When Co2Os3Ru3Sc4 (No. 166) (1 + 1 superlattice) is calculated with MACE-MPA-0 (machine-learned potential), the ΔH_f is -0.35 eV atom⁻¹.
We ran r²SCAN on AlAuPt (No. 65) (1 + 1 superlattice) and found that its mean Pt–neighbor distance (14 nearest neighbors) is 2.947 Å.
When AlSnTa3Zr (No. 38) (2 + 2 superlattice) is calculated with r²SCAN, the computed band gap is 0.00 eV.
We ran rev-vdW-DF2 on ordered Hf0.5Ti0.5Br1.5Cl1.5 (No. 157) (1 + 1 superlattice) and found that its ΔH_f is -1.72 eV atom⁻¹.